Computed values

G0W0@ωB97X-D3(BJ)//ωB97X-D3(BJ) gives gaseous SiMe2(CF3) (name: dimethyl(trifluoromethyl)silicon) (remark: not checked against measurements) a binding energy of occupied level 1 (counted from the highest, with levels of like energy grouped) of 8.7 eV, a binding energy of occupied level 2 (counted from the highest, with levels of like energy grouped) of 11.8 eV, a binding energy of occupied level 3 (counted from the highest, with levels of like energy grouped) of 12.0 eV, a binding energy of occupied level 4 (counted from the highest, with levels of like energy grouped) of 14.6 eV, a binding energy of occupied level 5 (counted from the highest, with levels of like energy grouped) of 14.6 eV and a binding energy of occupied level 6 (counted from the highest, with levels of like energy grouped) of 14.7 eV.

r2SCAN gives an H atom (of a hydroxyl; nearest O at 0.973 and 1.97 Å; its O has Ga at 1.93 Å (which has 5 O), Ga at 2.09 Å (4 O)) at interstitial H (charge -1; as a hydroxyl; nearest metals Ga at 2.4 Å, Ga at 2.5 Å, Ga at 2.6 Å, Ga at 2.8 Å and Zn at 3.0 Å) in non-crystalline Ga-Zn oxide of metal composition Ga:Zn = 2:1 (remark: such values missed their lab check, which had only other elements; a learned potential made the glass; metals trap two of the electrons; includes a lasting rearrangement of the glass) a quadrupole coupling C_Q of ²H of 0.267 MHz and a field-gradient asymmetry η of 0.02.

binary-encounter-Bethe (BEB) theory on Hartree-Fock orbitals with an ωB97M-V threshold gives gaseous NO3 (name: the neutral radical of the nitrato ligand) (remark: not checked against measurements; its ionization threshold is unsure) an electron-impact ionization rate coefficient (Maxwellian electrons, kT = 2 eV) of 1.8e-17 m³/s.

r²SCAN on r²SCAN+rVV10 geometries gives the reaction Al-O + H2 → Al-H + H-O of one molecule with one Al-O bond in amorphous Zr2Al2O7 (at one 1.86 Å bond picked for a low transition state, with the attacked Al bonded to 5 O, and the leaving O to 2 Al and 2 Zr at angles of 90°, 132° and 140° to the bond) (remark: not checked against measurements; a learned potential made the glass; the search is unsure in glasses with a metal) an energy of the molecule beside the bond before it reacts (relative to the free gas and the empty glass) of 1.05 eV.

r²SCAN+rVV10 predicts that the reaction O-BCl2* + H2O2 → O-BCl(OOH)* + HCl (co-reactant's ligand exchange; following O-H* + BCl3 → O-BCl2* + HCl; the grafted B is bonded to one O of the surface) on hydroxylated α-cristobalite SiO₂(101) (single silanols, 4.9 OH/nm²) (lateral cell size 1.63 nm²) (remark: not checked against measurements) has an adsorption energy before reaction (negative if bound) of -0.89 eV, a reaction energy (from the separated reactants to the separated products) of -0.46 eV, a reaction energy (from the separated reactants to the separated products, at the best site found) of -0.74 eV, a reaction energy (from the separated reactants to the adsorbed products, before desorption) of -0.98 eV and a desorption energy of the gaseous product of 0.52 eV.

r²SCAN+rVV10 gives the etch step (*NH)(*O)Si(OH)2 + H2O(g) → (*O)Si(OH)3 + *NH2 (H2O breaking the Si-N back bond, with a neighbouring group of the surface as the proton's relay; once the site has reacted with 1 H2O) on a-Si₂N₂O with coverages of 1.7 nm⁻² for NH₂, 3.4 nm⁻² for OH and 3.4 nm⁻² for NH (at the silicon atom originally bound to oxygen at 1.62, 1.63 and 1.66 Å and to nitrogen at 1.71 Å, with the 1.71 Å bond being cleaved, 1.18 nm² slab model) (remark: its edge-sharing tetrahedra may be unusually reactive; one patch of a glass that a learned potential made; one site of one small amorphous model; the surface is metastable, as it has a lower form) a zero-point correction to the reaction energy (from the separated reactants to the product) of 0.12 eV.

r2SCAN predicts that an H atom (neighbours Ga at 1.56 Å (which has 3 O); nearest O at 2.79 and 2.85 Å) at an O vacancy holding one H (charge 0; as H on metal; the missing O was bonded to 3 Ga; nearest metals Ga at 1.9 Å, Ga at 2.1 Å, Ga at 2.3 Å, Ga at 3.1 Å and Ga at 3.1 Å) in amorphous Ga2O3 (remark: a learned potential made the glass; this form is never the stable one in HSE06) has a net s spin on the atom (in its PAW sphere) of 0.003 electrons.

DD-r²SCAN predicts that v_{O}–Ta_{Hf} in ordered Hf₀.₅Zr₀.₅O₂ in Pc (chemically ordered alloy, most stable configuration at every charge state) (remark: the supercell may bias an open shell's anisotropy; not checked against measurements) has a slope of the formation energy with tensile biaxial strain in the (001) plane (charge 0) of 44 meV/% and a slope of the formation energy with tensile strain under uniaxial stress along [100] (charge 0) of 17 meV/%.

r2SCAN predicts that amorphous indium tungsten oxide (In:W = 5:1 in atomic ratio) with interstitial hydrogen (Δμ = 0 relative to ½H₂, EF = CBM, sample 1 with 165 atoms) (remark: a learned potential made the glass; the activation energy is too high, to judge by measurements on In-Ga-Zn oxides) has a lowest formation energy plus long-range migration barrier (charge +1) of 0.26 eV.

r²SCAN with semicore states gives an O atom (bonded to 3 Ga at 1.82 to 2.01 Å) in amorphous InGaZnO₄ generated with a cooling rate of 3 K/ps (pristine, quenched model 6) (remark: such values missed their lab check; a learned potential made the glass) a quadrupole coupling C_Q of ¹⁷O of 4.79 MHz.

PBEsol predicts that In diffusion along the coincidence interface of Ir(111) with O-terminated α-quartz SiO2(0001) (matched at 13:4 surface cells, rotated by 13.9°, SiO2 strained by -0.4% and -0.4%) (remark: the same calculation in r2SCAN missed its lab check; an idealized interface) has an energy of the substitutional In above the most stable state of In there of 0.00 eV and an energy of the pair of substitutional In and a vacancy on Ir sites above the most stable state of In there of 0.38 eV.

TASK gives Al on Si's site near the interface of SiO2 on Si0.75Ge0.25(001) strained to Si (1.3 Å from interface 1 in a-SiO₂, coordinated by 4 O) (remark: one site in one model; shallow levels aren't counted) a stable charge across the gap of Si0.75Ge0.25 of -1 e.

r²SCAN+rVV10//rev-vdW-DF2 gives Si₂H₆* dissociation to SiH₃SiH₂* + H* on O/Ru(101̄5) with 8.9 O atoms/nm² (lateral cell area: 1.35 nm²) (remark: the same calculation in rev-vdW-DF2 missed its lab check on clean surfaces' barriers; the layer rearranges into a higher form than its reference, and a lower one may exist; an adsorbate has partly split; an adsorbed state may be short-lived; the search may have missed a lower arrangement of the layer; the barrier may be too low, as DFT didn't follow the whole path) a reverse activation barrier from the separately adsorbed products of 1.52 eV.

dielectric-dependent r²SCAN hybrid on r²SCAN geometries gives substitutional Cd on the Al site at the Al-core 30° Shockley partial in AlSb in F4̄3m (Burgers vector 1/6⟨112⟩, line along ⟨110⟩, glide plane (111), core structure: glide set, with its core atoms paired along the line, one defect per 17.5 Å of line) (remark: the same calculation in r2SCAN missed its lab check in Si; includes the potential of a charged line, which depends on the cell) a binding energy to the dislocation (positive if they attract, charge -1) of 0.11 eV.

LAK on r²SCAN geometries gives an O atom (bonded to 4 In at 2.07 to 2.28 Å) in non-crystalline In-Ga oxide of metal composition In:Ga = 2:1 (pristine, quenched model 8) (remark: such values missed their lab check; a learned potential made the glass) a quadrupole coupling C_Q of ¹⁷O of 1.42 MHz.

PBEsol ΔSCF on HSE06 geometries gives a Ge atom (bonded to 2 Si at 2.33 to 2.38 Å, 1 Al at 2.38 Å and 1 Ge at 2.42 Å; bonded to the added Al; 1.8 Å into the Si0.75Ge0.25 from the Si0.75Ge0.25/SiO2 interface at the channel's lower face) at a Si dangling bond (backed by two Ge and one O) with Al in place of the Si (charge 0; 0.7 Å into the Si0.75Ge0.25 from the Si0.75Ge0.25/SiO2 interface at the channel's lower face) in a stack of HfO₂/SiO₂/strained-Si₀.₇₅Ge₀.₂₅(001) stack (Si in-plane lattice parameter) (remark: atoms' shifts narrowly missed their lab check; one small model of the interface; the alloy is an ordered stand-in) a core-level Ge 2p binding-energy shift (relative to the same atom without the defect) of -0.17 eV, an initial-state part of the Ge 2p shift (relative to the same atom without the defect) of -0.11 eV and a final-state (screening) part of the Ge 2p shift (relative to the same atom without the defect) of -0.06 eV.